Computed values

Calculations on the reaction O-H* + Ru(dmbd)(CO)3 → O-Ru(CO)3(dmbd·H)* (Ru(dmbd)(CO)3 = tricarbonyl(2,3-dimethylbutadiene)ruthenium) at a full inhibitor layer of butylphosphonic acid (bound by BuPO3H2 + OH* → PC4H10O3* + H2O; 3.4 per nm²), less one molecule per cell, on amorphous SiO2 with 4.1 OH per nm² (1.45 nm² cell) with rev-vdW-DF2//r²SCAN+rVV10 (remark: not checked against measurements; an unconfirmed saddle; one patch of a glass that a learned potential made; the slab has a lower form) yield a ΔETS (vs. separated reactants) of 1.28 eV and an activation barrier from the adsorbed state of 2.01 eV.